DFT results

Within a collision-limit estimate on PBE0-D3(BJ), the gas-phase reaction AuMe3(thf) → AuMe3 + THF (thf: tetrahydrofuran) (remark: not checked against measurements) is found to have an upper-limit estimate of log10(k_∞ / s⁻¹) at T = 200 °C of 10.6, an upper-limit estimate of log10(k_∞ / s⁻¹) at T = 300 °C of 12.0 and an upper-limit estimate of log10(k_∞ / s⁻¹) at T = 400 °C of 12.9.